SevenNet-l3i5 (machine-learned potential) predicts that RbCu4Bi3 (P4/mmm) has a K0 of 30 GPa. r²SCAN gives Ru2CuAl6 (No. 15) (-0.5% strain applied along the [010] axis) a D(E) averaged from about 0.4 eV below to about 0.4 eV above EF of 0.448 states/eV per atom, a ΔE vs. the undeformed cell of 0.116 meV per atom and an axial stress under uniaxial loading (tensile positive) of -0.476 GPa. PBEsol gives Fe2PtPdNi4 (No. 123) a K0 of 224 GPa. PBEsol gives Ti3Se5 (C2/c) (remark: doubtful: the average over energy may be far from the value at the Fermi level itself, and can even change the other way) a D(E) averaged from about 0.4 eV below to about 0.4 eV above EF of 0.634 states/eV per atom.